Task: estimate the rVV10 result for Zn<sub>2</sub>Pt<sub>2</sub>RhIrSc<sub>2</sub> (#115) (remark: doubtful: it includes the strain energy of another functional's geometry).
Answer: formation energy referenced to the F-43m phases of ScRhPtZn and ScIrPtZn -0.792 meV/atom

Q: What does r2SCAN give for a (110) slab of Ti-Ag-Al compound Ti<sub>4</sub>AgAl<sub>5</sub> (#123) (d<sub>slab</sub> = 4.0 Å)?
A: The surface energy σ is 1.66 J m⁻².

Q: What does r²SCAN+rVV10 give for a (110) slab of La-Rh-Sn compound La<sub>2</sub>RhSn<sub>4</sub> (#38) (d<sub>slab</sub> = 6.5 Å)?
A: The vacuum work function is 3.80 eV.

Q: What does HSE06 give for a tin-for-gallium substitution (next to 3 As and 1 P) in Al<sub>3</sub>Ga<sub>3</sub>P<sub>2</sub>As<sub>4</sub> (#25) (substitution level 1/6)?
A: The calculated max. energy gap near E<sub>F</sub> is 1.585 eV and the calculated electronic gap between occupied and empty levels is 0.000 eV.

Task: estimate the r2SCAN result for Sr<sub>3</sub>PbZr<sub>4</sub>Se<sub>12</sub> (strontium lead zirconium selenide) (#6).
Answer: E<sub>f</sub> -1.71 eV/atom

Task: estimate the HSE06 result for a (010) film of VRh5 (about 11 Å thick).
Answer: density of states within about 0.2 eV of the Fermi energy 0.636 states/eV per atom

Task: estimate the PBEsol result for a gallium-for-silicon substitution (6-fold site) in BaSi<sub>4</sub>O<sub>9</sub> (#188) (substitution level 1/8).
Answer: substitution energy E<sub>sub</sub> 4.93 eV

Task: estimate the TASK result for Pt substituting for In in In2Si2O7 (Fd-3m) (1 in 8).
Answer: calculated max. energy gap near E<sub>F</sub> 1.282 eV and calculated electronic gap between occupied and empty levels 1.282 eV

Task: estimate the r2SCAN result for ZnCaGe<sub>2</sub>N<sub>4</sub> (#82).
Answer: average electron effective mass 0.20 mₑ

Q: What does PBEsol give for a neutral Ga interstitial (Ga_i) in BaGaP2O8 (P-3) (36-atom simulation cell, with respect to the elemental phases)?
A: The E<sub>f</sub> is -5.95 eV.

Task: estimate the r²SCAN+SOC result for the (10-10) surface of Ti2TaZn6 (P6/mmm) (6.3 Å film).
Answer: vacuum work function 4.81 eV

Task: estimate the HSE03 result for MgLaRhSi2 (F222).
Answer: calculated E<sub>g</sub> 0.00 eV

Q: What does r2SCAN give for a (001) slab of Y<sub>2</sub>PtSi (yttrium platinum silicide) (#11) (d<sub>slab</sub> = 14.6 Å)?
A: The mean distance to the closest neighbouring atom is 2.785 Å, the distance between the top and bottom atomic planes of the slab is 13.24 Å and the shortest interatomic distance d<sub>min</sub> is 2.646 Å.

Q: What does PBEsol give for LaNiAs<sub>2</sub> (lanthanum nickel arsenide) (#129)?
A: The E<sub>f</sub> is -0.93 eV/atom.

Q: What does HLE16 give for KHoS<sub>2</sub> (potassium holmium sulfide) (#166) (remark: not the ground state)?
A: The magnetization M is 1.00 μB per atom.

Q: What does r2SCAN give for a (100) slab of CuTa<sub>2</sub>O<sub>6</sub> (copper tantalum oxide) (#44) (d<sub>slab</sub> = 5.7 Å)?
A: The magnetization M is 0.11 μB per atom.